formula & space group & case & theory & result \\
\hline
W & Im-3m & randomly placed Ag atoms on W sites, 12.0 per 100 lattice sites & GGA-PBEsol & smallest nearest-neighbour separation between silver atoms 2.67 Å; minimum Ag–W nearest-neighbor distance 2.72 Å; smallest nearest-neighbour separation between tungsten atoms 2.54 Å \\
orthorhombic nickel monosilicide (NiSi) & Pnma & random distribution of Ag on the Ni sublattice, c = 12.0/100 per lattice site, or 24% relative to Ni sites only & GGA-PBEsol & smallest nearest-neighbour separation between silver atoms 2.68 Å; minimum Ag–Ni nearest-neighbor distance 2.62 Å; minimum Ag–Si nearest-neighbor distance 2.37 Å; smallest nearest-neighbour separation between nickel atoms 2.54 Å; minimum Ni–Si nearest-neighbor distance 2.18 Å; smallest nearest-neighbour separation between silicon atoms 2.45 Å \\